Computed values

[r2SCAN+SOC] tetragonal P2ScTi (space group I4_1/amd), at the lattice parameters of ScHfP2: calculated VBM–CBM gap = 0.00 eV
[r²SCAN] delafossite YCuO2 (space group R-3m), +2% biaxial strain in the (11-20) plane, other dimensions held (remark: without LO-TO splitting): ω_max(Γ) = 638 cm⁻¹
[rVV10] monoclinic AgAsBa4 (space group P2/m): cell volume per atom = 50.3 Å³/atom
[rSCAN] orthorhombic B5N3P2 (space group Imm2): strong-absorption onset (α = 10 μm⁻¹) = 3.971 eV, reflectivity at 589 nm = 21.94 %, index of refraction at 589 nm = 2.762, extinction coefficient at 589 nm = 0.006, index of refraction at 193 nm = 3.304, extinction coefficient at 193 nm = 1.191